DFT results

| Compound | Space group | System | Method | Mean IS (vs. CaSnO3 or SnO2) [mm/s] |
|---|---|---|---|---|
| orthorhombic intermetallic Sr3Pt2Sn3 | Cmcm, no. 63 | 119Sn Mössbauer spectroscopy | DFT (r2SCAN) | 1.94 |
| monoclinic intermetallic Sr3ZnSn3 | C2/m, no. 12 | 119Sn Mössbauer spectroscopy | DFT (r2SCAN) | 1.96 |
| tetragonal intermetallic SrSn3 | P4mm, no. 99 | 119Sn Mössbauer spectroscopy | DFT (r2SCAN) | 2.54 |
| orthorhombic intermetallic In5Sn7 | Pmm2, no. 25 | 119Sn Mössbauer spectroscopy | DFT (r2SCAN) | 2.88 |
| monoclinic lanthanum tin nitride (La5Sn3N) | C2/m, no. 12 | 119Sn Mössbauer spectroscopy | DFT (r2SCAN) | 1.93 |
| BaSrRh2Sn2 | P4mm | 119Sn Mössbauer spectrum | DFT (r2SCAN) | 1.80 |
| monoclinic intermetallic CuAu2Sn4 | C2/m, no. 12 | 119Sn Mössbauer spectroscopy | DFT (r2SCAN) | 2.45 |
| Sr2Pd3PtSn4 | P-4m2 | 119Sn Mössbauer spectrum | DFT (r2SCAN) | 1.83 |